When a substitutional tungsten impurity at the boron site (W_B) in cubic BAs (q = -1, off-site relaxation to a geometry resembling W_i + neighboring vacancy) is calculated with r2SCAN meta-GGA (remark: rough, as its electronic state depends on the k-points), the distance from W to As (the 7th nearest As among the neighbors of W and of its starting site) is 4.00 Å and the stretching force constant between W and As (the 7th nearest As among the neighbors of W and of its starting site) is 1.4 eV/Å².